{"formula": "perovskite cell of 8 SrZrO3 units with 4 of its zirconium atoms replaced by tin", "case": "P-1, one SQS, σ_ij = 0", "xc": "r2SCAN+rVV10", "remark": "not checked against measurements", "mean bond length of Sr [Å]": 2.683, "shortest bond of Sr [Å]": 2.503, "effective coordination number of Sr": 8.2, "largest displacement of Sr from its ideal site [Å]": 0.19, "mean bond length of Zr [Å]": 2.086, "shortest bond of Zr [Å]": 2.076}
{"formula": "perovskite SrZrO3 with 1 Y for Zr and 1 Ta for Zr in 8 formula units", "case": "lowest arrangement found, stress-free, space group P-1", "xc": "r2SCAN+rVV10", "remark": "not checked against measurements", "mean bond length of Sr [Å]": 2.663, "shortest bond of Sr [Å]": 2.442, "effective coordination number of Sr": 7.6, "largest displacement of Sr from its ideal site [Å]": 0.22, "mean bond length of Zr [Å]": 2.098, "shortest bond of Zr [Å]": 2.046}